Q: What does HSE06 ΔSCF on r2SCAN geometries give for an In atom (neighbours O at 2.10, 2.11, 2.13 and 2.33 Å; H at 1.81 Å; nearest metal Ga at 2.91 Å; 1.81 Å from the defect) at interstitial H (charge -1; as H on metal; nearest metals In at 1.8 Å, In at 2.0 Å, Ga at 3.0 Å, Ga at 3.0 Å and In at 3.1 Å) in InGaZnO4 in the amorphous state (remark: not checked against measurements; a learned potential made the glass; usually not the lowest form at this charge; includes a lasting rearrangement of the glass; without the cell's charged background, about 0.2 eV higher per unit of positive charge)?
A: The core-level In 3d binding-energy shift (relative to its element's mean in the defect-free film) is 0.12 eV.

Task: estimate the r2SCAN ΔSCF result for an In atom (with a share of the trapped electrons; neighbours O at 2.09, 2.15, 2.34 and 2.37 Å; nearest metal Zn at 3.14 Å; 1.75 Å from the defect) at an O vacancy (charge 0; the missing O was bonded to 2 In and 1 Zn; nearest metals In at 1.7 Å, In at 1.9 Å, Zn at 2.1 Å, In at 3.4 Å and In at 3.5 Å) in amorphous In-Ga-Zn-O (In:Ga:Zn = 10:1:1) (remark: not checked against measurements; a learned potential made the glass; it may ionize in a larger cell).
Answer: core-level In 3d binding-energy shift (relative to its element's mean in the defect-free film) -0.82 eV

Q: What does HSE06 ΔSCF on r2SCAN geometries give for an In atom (with a share of the trapped electrons; neighbours O at 2.13, 2.17 and 2.25 Å; nearest metal In at 2.95 Å; 1.88 Å from the defect) at an O vacancy holding one H (charge -1; as H on metal; the missing O was bonded to 3 In and 1 Zn; nearest metals In at 1.9 Å, In at 2.2 Å, In at 2.2 Å, In at 2.4 Å and Zn at 2.9 Å) in amorphous In-Ga-Zn-O (In:Ga:Zn = 4:2:3) (remark: not checked against measurements; a learned potential made the glass; it may ionize in a larger cell; metals trap two of the electrons, and in HSE06 such forms are almost never as stable as charge +1; without the cell's charged background, about 0.2 eV higher per unit of positive charge)?
A: The core-level In 3d binding-energy shift (relative to its element's mean in the defect-free film) is -0.56 eV.

Task: estimate the r2SCAN ΔSCF result for an In atom (with a share of the trapped electrons; neighbours O at 2.14, 2.17 and 2.18 Å; nearest metal In at 3.07 Å; 1.49 Å from the defect) at an O vacancy (charge 0; the missing O was bonded to 4 In; nearest metals In at 1.5 Å, In at 2.1 Å, In at 2.2 Å, In at 2.6 Å and Zn at 3.7 Å) in amorphous In-Ga-Zn oxide (In:Ga:Zn = 5:1:6) (remark: not checked against measurements; a learned potential made the glass).
Answer: core-level In 3d binding-energy shift (relative to its element's mean in the defect-free film) -0.35 eV